compound & space group & functional & lowest zone-center optical phonon frequency (negative if imaginary) [cm⁻¹] \\
\hline
ScAg$_5$ & No. 12 & PBEsol & 90.45 \\
MoSnPtTe$_6$ & No. 8 & MACE-MPA-0 (machine-learned potential) & 36.11 \\
AsCl$_3$ & No. 148 & HSE06+D3 & 29.26 \\
Ba3Sr3Zn2CdIn3 & Imm2 & PET-OMAD-S (machine-learned potential) & 25.10 \\